Simulation summary

## bare Pt(111) versus amorphous HfO2 with 6.7 OH per nm², initial uptake of tetrakis(dimethylamido)hafnium after the inhibitor trimethoxy(propyl)silane (100 Pa; a layer with a one-molecule gap in each cell wherever it stays), precursor at 10 Pa
transition-state theory on r2SCAN+rVV10 (no better than guessing on published processes) results
remark: this method missed its lab check on sticking probabilities; first steps on ideal surfaces, not a film's selectivity; one patch of a glass that a learned potential made; the limits are for a further step that takes 1 s or no time; this approach missed its lab check on selectivity; uptake on Pt(111) is rough
lower bound on log10 of the ratio of uptake rates, Pt(111) to HfO2, at 150 °C: 4.1
upper limit of the common logarithm of the uptake rate on Pt(111) divided by that on HfO2, 150 °C: 11.6